Calculated properties

Formula  Space group  System  Functional  Remark  Result
cubic Ge1 Mn2 Ti1  Fm-3m  double counting: fixed, bands: r2scan, kelvin: 600  r²SCAN+DMFT at 600 K with a fixed double counting, paramagnetic, with an assumed rate for phonons  -  DMFT resistivity at 600 K 142 uOhm cm
orthorhombic Cr1 Pt2  Immm  double counting: fixed, bands: r2scan, kelvin: 600  r²SCAN+DMFT at 600 K with a fixed double counting, paramagnetic, with an assumed rate for phonons  -  DMFT resistivity at 600 K 60 uOhm cm
orthorhombic Ni2 O9 Sm2 Sr2 Tl1  Fmm2  -  r²SCAN+DMFT at 600 K, paramagnetic, with an assumed rate for phonons  -  DMFT resistivity at 600 K 1316 uOhm cm; thermoelectric power calculated within DMFT at 600 K -5 μV K⁻¹
cubic Cd1 Co4 Sc1  F-43m  double counting: fixed, bands: r2scan, kelvin: 600  r²SCAN+DMFT at 600 K with a fixed double counting, paramagnetic, with an assumed rate for phonons  with mostly assumed scattering  DMFT resistivity at 600 K 81 uOhm cm
monoclinic Fe3 Ga1 Mn1  P2_1/m  -  r²SCAN+DMFT at 600 K with a fixed double counting, paramagnetic, with an assumed rate for phonons  -  DMFT resistivity at 600 K 142 uOhm cm; DMFT thermopower in the paramagnetic state at 600 K -4 μV K⁻¹
HoSc2Fe9  R-3m  -  r²SCAN+DMFT at 600 K with a fixed double counting, paramagnetic, with an assumed rate for phonons  -  DMFT resistivity at 600 K 105 uOhm cm
Mn3Pt  P63/mmc  -  r²SCAN+DMFT at 600 K with a fixed double counting, paramagnetic, with an assumed rate for phonons  -  DMFT resistivity at 600 K 137 uOhm cm
RuVO4  P21  double counting: following, bands: r2scan, kelvin: 600  r²SCAN+DMFT at 600 K, paramagnetic, with an assumed rate for phonons  -  DMFT resistivity at 600 K 418 uOhm cm
orthorhombic Ca1 La3 O14 Rh4  Pmma  -  r²SCAN+DMFT at 600 K, paramagnetic, with an assumed rate for phonons  -  DMFT resistivity at 600 K 375 uOhm cm
MnFeSi3  P-4c2  double counting: fixed, bands: r2scan, kelvin: 600  r²SCAN+DMFT at 600 K with a fixed double counting, paramagnetic, with an assumed rate for phonons  -  DMFT resistivity at 600 K 360 uOhm cm; thermoelectric power calculated within DMFT at 600 K 39 μV K⁻¹
MnPd2  Pnma  -  r²SCAN+DMFT at 600 K with a fixed double counting, paramagnetic, with an assumed rate for phonons  -  DMFT resistivity at 600 K 83 uOhm cm; DMFT thermopower in the paramagnetic state at 600 K 31 μV K⁻¹
cubic Fe15 Si8 Ti5 V4  F-43m  double counting: fixed, bands: r2scan, kelvin: 600  r²SCAN+DMFT at 600 K with a fixed double counting, paramagnetic, with an assumed rate for phonons  -  DMFT resistivity at 600 K 333 uOhm cm; thermoelectric power calculated within DMFT at 600 K -66 μV K⁻¹
antiperovskite Mn4N  Pm-3m  -  r²SCAN+DMFT at 600 K with a fixed double counting, paramagnetic, with an assumed rate for phonons  -  DMFT resistivity at 600 K 217 uOhm cm; DMFT thermopower in the paramagnetic state at 600 K -2 μV K⁻¹
cubic Ba4 Mn1 Nb3 O12  Im-3m  double counting: following, bands: r2scan, kelvin: 600  r²SCAN+DMFT at 600 K, paramagnetic, with an assumed rate for phonons  -  DMFT resistivity at 600 K 397 uOhm cm; thermoelectric power calculated within DMFT at 600 K -10 μV K⁻¹
tetragonal Al3 Co2 Mn5 V2  I4mm  -  r²SCAN+DMFT at 600 K with a fixed double counting, paramagnetic, with an assumed rate for phonons  -  DMFT resistivity at 600 K 196 uOhm cm; thermoelectric power calculated within DMFT at 600 K 12 μV K⁻¹
monoclinic B4 Co4 Cu1 Fe1 Ni2  Pm  double counting: fixed, bands: r2scan, kelvin: 600  r²SCAN+DMFT at 600 K with a fixed double counting, paramagnetic, with an assumed rate for phonons  -  DMFT resistivity at 600 K 100 uOhm cm